Simulation summary

The recoil ejection of AlO from the surface of (111)-oriented aluminum with 1.2 × 10¹⁴ oxygen atoms/cm² added to its bare surface (whole AlO group kicked away from the surface along its normal, ligands shared with neighbours included, 9 Al-Al and 2 O-Al surface bonds, Al 0.76 Å below the topmost atom, 0.83 nm² slab cell at 0 K, single trajectory, 11.1 eV recoil) was studied in r2SCAN molecular dynamics, where its normal translational energy of AlO at t = 65.92 fs equals 3.23 eV, its normal translational energy of AlO at t = 79.43 fs equals 2.45 eV, its normal translational energy of AlO at t = 97.04 fs equals 1.89 eV and its normal translational energy of AlO at t = 114.08 fs equals 1.69 eV.